Computed values

amorphous Al2O3 with 7.2 OH per nm², reaction SiHCl3 → SiHCl2* + Cl*, 1.11 nm² cell by ωB97M-V//r2SCAN+rVV10 (remark: r2SCAN+rVV10 missed its lab check on barriers; includes a surface proton's move; one patch of a glass that a learned potential made; other bonds change too; the slab has a lower form) -> Ea from the adsorbed state 0.10 eV
β-Si3N4(0001) with 6.0 NH2 and 6.0 NH per nm², etch step (*N)Si(OH)3 + HCOOH(g) → *NH + Si(OCHO)(OH)3(g) (HCOOH breaking the last Si-N back bond; once the site has reacted with 2 H2O), 1.50 nm² cell by HSE06-D3(BJ)//r2SCAN+rVV10 (remark: r2SCAN+rVV10 missed its lab check on barriers) -> intrinsic activation energy (relative to the adsorbed reactant) 1.74 eV, ETS − E_separated reactants 0.84 eV, reverse barrier from the adsorbed products 1.98 eV
bare Cu(111) surface, reaction C2F3O2* → C2F3O* + O* at a full inhibitor layer of CF3COOH (bound by CF3COOH → C2O2F3* + ½ H2; 6.1 per nm²), in-plane cell area 1.48 nm² by r2SCAN+rVV10 (remark: this method missed its lab check on layers' densities and losses; other bonds change too) -> ΔE‡ 2.30 eV
clean (010) facet of α-MoO₃, ligand transfer O* + MoF6 → O-MoF5* + F*, which hands F to a top Mo atom (originally bonded to 6 O), 1.29 nm² slab cell by ωB97M-V//r2SCAN+rVV10 (remark: not checked against measurements; a higher saddle may lie on the way; a lower path may exist; the slab may be too thin) -> intrinsic activation energy (relative to the adsorbed reactant) 1.21 eV, ETS − E_separated reactants 0.84 eV, reverse barrier 0.35 eV, overall barrier (largest rise from any state to a later one) 1.21 eV
hydroxylated monoclinic ZrO2(-111), with 4.5 bridging OH per nm², reaction MoCl5 → MoCl4* + Cl* at a full inhibitor layer of acetylacetone (enol) (bound by Hacac + OH* → C5H7O2* + H2O; 3.0 per nm²), 1.33 nm² cell by optB88-vdW//r2SCAN+rVV10 (remark: not checked against measurements; an unconfirmed saddle; the adsorbed precursor is ionized, so this holds only at about one per cell) -> Ea from the adsorbed state 1.13 eV
clean Ge(111)-(2×2) with adatoms, reaction BH3(g) → BH2* + H* (dissociative adsorption; BH2 goes to the Ge rest atom and H to the Ge adatom) at an adatom and the nearest rest atom (bare Ge and bare Ge), in-plane supercell area 1.66 nm² by RPBE//r2SCAN+rVV10 (remark: r2SCAN+rVV10 missed its lab check on barriers; other bonds change too) -> activation barrier from the adsorbed state 1.15 eV, ETS − E(separated reactants) 0.29 eV, reverse barrier 0.37 eV
bare W(110) surface, reaction Hf(NMe2)4 → C8H23HfN4* + H* (by C-H scission; Hf(NMe2)4 = tetrakis(dimethylamido)hafnium) at a full inhibitor layer of methoxytrimethylsilane (bound by SiMe3(OMe) → SiC4H11O* + ½ H2; 2.7 per nm²), less one molecule per cell,, in-plane cell area 1.48 nm² by optB88-vdW//r2SCAN+rVV10 (remark: not checked against measurements; its electronic state is in doubt) -> Ea from the adsorbed state 0.86 eV
hydroxylated (0001) surface of wurtzite-type ZnO, bearing 5.6 bridging OH groups per square nanometre, reaction O-H* + O-Sn(NMe2)3* → (O)2Sn(NMe2)2* + HNMe2 (later ligand exchange; following O-H* + Sn(NMe2)4 → O-Sn(NMe2)3* + HNMe2; the grafted Sn is bonded to one O and one OH of the surface), in-plane supercell area 1.08 nm² by r2SCAN+rVV10 (remark: this method missed its lab check on barriers; the polar slab has an unscreened field) -> E_act 0.57 eV, reverse barrier from the adsorbed products 0.84 eV, energetic span of the reaction path, desorption included (largest rise from any state to a later one) 0.94 eV
bare (110) facet of InP, etch step *In + *PH2 + HCl(g) → *In-Cl + PH3(g) (HCl turning PH2 into PH3; once the site has reacted with 2 HCl), 1.47 nm² slab cell by RPBE//r2SCAN+rVV10 (remark: not checked against measurements; a higher saddle may lie on the way; the barrier may be largely the molecule's release from another site; the reference surface relaxed to a lower form) -> intrinsic activation energy (relative to the adsorbed reactant) 0.56 eV, ETS − E_separated reactants 0.47 eV, reverse barrier from the adsorbed products 0.22 eV
α-cristobalite SiO₂(101) surface with a single-silanol density of 4.9 nm⁻², reaction O-MoOCl3* + NH3 → O-MoOCl2(NH2)* + HCl (co-reactant's ligand exchange; following O-H* + MoOCl4 → O-MoOCl3* + HCl; the grafted Mo is bonded to one O of the surface), in-plane supercell area 1.63 nm² by r2SCAN+rVV10 (remark: this method missed its lab check on barriers; no saddle was found) -> activation barrier from the adsorbed state 1.80 eV
TiN(111), with a full layer of O in the places of the next N, and H on one O in three, reaction Mo(cht)(CO)3 → Mo(cht)(CO)2* + CO (Mo(cht)(CO)3 = tricarbonyl(cycloheptatriene)molybdenum), 0.93 nm² cell by rev-vdW-DF2//r2SCAN+rVV10 (remark: r2SCAN+rVV10 missed its lab check on barriers; a higher saddle may lie on the way) -> Ea from the adsorbed state 1.69 eV, energy of the transition state with respect to the separated reactants 0.86 eV
otherwise H-covered Si(001)-2×1, reaction SiH3CH3(g) → SiH2CH3* + H* (dissociative adsorption; SiH2CH3 goes to the Ge atom and H to the Si atom) at the two atoms of one dimer (bare Si and bare Ge), 2.36 nm² cell by HSE06-D3(BJ)//r2SCAN+rVV10 (remark: r2SCAN+rVV10 missed its lab check on barriers) -> activation barrier from the adsorbed state 0.34 eV, ETS − E(separated reactants) -0.29 eV, reverse barrier 2.00 eV
AlN(10-10) clean surface, reaction Ga(C2H5)3(g) → Ga(C2H5)2* + C2H5* (dissociative adsorption; Ga(C2H5)2 goes to the N atom and C2H5 to the Al atom) at two bonded surface atoms (bare Al and bare N), in-plane supercell area 1.23 nm² by r2SCAN+rVV10 (remark: this method missed its lab check on barriers; no saddle was found; the barrier from the intact adsorbed state is unknown) -> reaction barrier referenced to the starting point of the path 0.00 eV
amorphous WO3 with 4.1 OH per nm² (a model of tungsten's native oxide), carrying the product of O-H* + MoO2Cl2 → O-MoO2Cl* + HCl, reaction MoO2Cl* + H2 → (MoO2Cl·H2)* (with its H-H bond parted), 1.46 nm² cell by optB88-vdW//r2SCAN+rVV10 (remark: not checked against measurements; a spin crossing wasn't calculated; one patch of a glass that a learned potential made; the path was followed in a higher electronic state; the precursor's own reaction is doubtful) -> Ea from the adsorbed state 1.77 eV, energy of the transition state with respect to the separated reactants 1.73 eV
unmodified (001) face of monoclinic-phase HfO₂, etch step *HfCl + HCl(g) → *HfCl-Cl + H (on 1 O) (HCl splitting its H-Cl bond; once the site has reacted with 1 HCl), 1.06 nm² slab cell by r2SCAN+rVV10 (remark: not checked against measurements; the surface is metastable, as it has a lower form) -> intrinsic activation energy (relative to the adsorbed reactant) 0.05 eV, ETS − E_separated reactants -0.25 eV, reverse barrier 0.87 eV, overall barrier (largest rise from any state to a later one) 0.05 eV
GaN(10-10) passivated with NH₂ on Ga and H on N, one on each top-layer atom, reaction NH2* + aniline → NHPh* + NH3 (surface group's replacement), in-plane supercell area 0.99 nm² by r2SCAN+rVV10 (remark: not checked against measurements) -> activation barrier from the adsorbed state 1.44 eV, ETS − E(separated reactants) 0.71 eV, reverse barrier from the adsorbed products 1.42 eV, energetic span of the reaction path, desorption included (largest rise from any state to a later one) 1.44 eV
a-Si₂N₂O (1.7 NH₂ nm⁻², 3.4 OH nm⁻², 3.4 NH nm⁻²), etch step (*NH)2(*O)Si(OH) + HF(g) → (*NH)(*O)SiF(OH) + *NH2 (HF breaking the Si-N back bond), Si site with initial bond lengths Si-O 1.62, 1.66 Å and Si-N 1.70, 1.73 Å, breaking the 1.73 Å bond, 1.18 nm² cell by r2SCAN+rVV10 (remark: this method missed its lab check on barriers; a higher saddle may lie on the way; its edge-sharing tetrahedra may be unusually reactive; one patch of a glass that a learned potential made; one site of one small amorphous model; the surface is metastable, as it has a lower form) -> energy barrier from the adsorbed reactants to the transition state 1.03 eV, energy of the transition state with respect to the infinitely separated reactants 0.15 eV, reverse barrier 1.24 eV
2×1-reconstructed clean Si(001), reaction C (second layer) + Si (top layer) → C (top layer) + Si (second layer) (direct exchange between the top two layers; the two bonded atoms swap places directly, with no adatom or vacancy to help), in-plane supercell area 2.36 nm² by rev-vdW-DF2//r2SCAN+rVV10 (remark: not checked against measurements; a bare dimer is flat rather than buckled in some state; a structure isn't fully relaxed; its electronic state is in doubt) -> ΔE‡ (from an intermediate) 1.75 eV, reverse reaction barrier measured from an intermediate 2.13 eV, overall energy barrier (largest rise from any state to a later one) 1.79 eV
a-Ta₂O₅ (4.7 OH/nm²), reaction HfCp(OMe)3 → Hf(C5H5)(OMe)2* + OMe* (HfCp(OMe)3 = (cyclopentadienyl)trimethoxohafnium), in-plane cell area 1.27 nm² by HSE06-D3(BJ)//r2SCAN+rVV10 (remark: r2SCAN+rVV10 missed its lab check on barriers; crowded by its periodic images; includes a rearrangement of the surface; one patch of a glass that a learned potential made; the saddle may be that of another motion; the slab has a lower form) -> Ea from the adsorbed state 0.64 eV
Si(111), with one H on each top Si atom, etch step (*Si)3SiH + Br2(g) → (*Si)3SiBr + HBr(g) (Br2 replacing H), 1.15 nm² cell by RPBE//r2SCAN+rVV10 (remark: r2SCAN+rVV10 missed its lab check on barriers; a lower path may exist; other bonds change too; the products lie above the transition state; the saddle covers only part of the step) -> intrinsic activation energy (relative to the adsorbed reactant) 0.73 eV, ETS − E_separated reactants 0.87 eV
Nb(110) with 0.8 F/nm² on the terrace, etch step *Nb + *F → NbF(g) (the Nb is an adatom, and takes F from the terrace), 1.23 nm² slab cell by RPBE//r2SCAN+rVV10 (remark: not checked against measurements; a higher saddle may lie on the way; its electronic state is in doubt) -> E_act 0.51 eV, reverse barrier from the adsorbed products 0.08 eV
PSG with a cation fraction P/(P + Si) of 1/9 (model Si₃₂P₄O₇₄), reaction P-O + HF → P-F + H-O of one molecule with one P-O bond, local geometry of one site selected for a low transition state: P–O 1.58 Å, P–O–P 132°, 4 O nearest neighbours at the attacked P, 2 P at the leaving O by r2SCAN on r2SCAN+rVV10 geometries (remark: barely checked against measurements; the glass is a bond-switching model; other bonds change too; probably about 0.2 eV too low, to judge by coupled cluster on molecules; the highest of 3 saddles; the molecule is no longer intact at the start; the H passes by way of another atom; a higher saddle may lie on the way) -> energy barrier relative to the most stable pre-reaction complex at the bond 0.76 eV
β-ZrF4(100), ligand transfer F* + SiCl2(CH3)2 → Cl* + SiFCl(CH3)2, which hands Cl to a top Zr atom (originally bonded to 6 F), 1.54 nm² cell by rev-vdW-DF2//r2SCAN+rVV10 (remark: r2SCAN+rVV10 missed its lab check on barriers) -> intrinsic activation energy (relative to the adsorbed reactant) 0.97 eV, ETS − E_separated reactants 0.30 eV, reverse barrier from the adsorbed products 0.91 eV, effective barrier including desorption, defined as the largest rise from any state to a later state 0.97 eV
bare Mo(110) surface, reaction Si(OH)(OtBu)3 → Si(OH)(OtBu)2* + OtBu* (Si(OH)(OtBu)3 = tris(tert-butoxy)(hydroxy)silane), in-plane cell area 1.12 nm² by optB88-vdW//r2SCAN+rVV10 (remark: r2SCAN+rVV10 missed its lab check on barriers; crowded by its periodic images; the adsorbed molecule has a nearly broken bond) -> Ea from the adsorbed state 0.18 eV
bixbyite In₂O₃(111) ALD starting surface with 3.4 bridging hydroxyls (OH) per nm², reaction O-ZnEt* + H2O → O-Zn(OH)* + C2H6 (co-reactant's ligand exchange; following O-H* + ZnEt2 → O-ZnEt* + C2H6; the grafted Zn is bonded to one O and one OH of the surface), in-plane supercell area 1.78 nm² by RPBE//r2SCAN+rVV10 (remark: r2SCAN+rVV10 missed its lab check on barriers) -> activation barrier from the adsorbed state 1.60 eV, ETS − E(separated reactants) 1.13 eV, reverse barrier from the adsorbed products 1.05 eV
bare Ru(0001) surface, reaction Ti(NMe2)4 → C8H23N4Ti* + H* (by C-H scission; Ti(NMe2)4 = tetrakis(dimethylamido)titanium), in-plane cell area 1.01 nm² by RPBE//r2SCAN+rVV10 (remark: r2SCAN+rVV10 missed its lab check on barriers; crowded by its periodic images) -> Ea from the adsorbed state 0.45 eV, energy of the transition state with respect to the separated reactants 1.00 eV
amorphous CaMgSi2O6, reaction Si-O + H2O → Si-OH + H-O of one molecule with one Si-O bond, at one 1.7 Å bond picked for a low transition state, with the attacked Si bonded to 5 O, and the leaving O to 2 Si at an angle of 126° to the bond by r2SCAN on r2SCAN+rVV10 geometries (remark: barely checked against measurements; a learned potential made the glass; other bonds change too; probably about 0.2 eV too low, to judge by coupled cluster on molecules; the search is unsure in glasses with a metal; includes the molecule's move from another atom, where it may react more easily) -> energy barrier relative to the most stable pre-reaction complex at the bond 0.40 eV